Computed values

## Rh₃Ru₅ (Pmm2, orthorhombic)
DFT (r2SCAN) results
electrons per atom (filled shells, Ru 4d): 7.1
band centre from the Fermi level (filled shells, Ru 4d): -3.34 eV
electrons per atom (filled shells, Rh 4d): 8.1
band centre from the Fermi level (filled shells, Rh 4d): -3.34 eV